Computed values

| Formula | Symmetry | System | Theory | Electron affinity χ [eV] |
|---|---|---|---|---|
| MgAcReO6(11-20) slab | No. 149 | 7.9 Å thick film | hybrid DFT (HSE06) | 5.06 |
| Rb2K2BeAs2(11-20) slab | No. 166 | 5.7 Å thick film | DFT (r2SCAN) | 1.11 |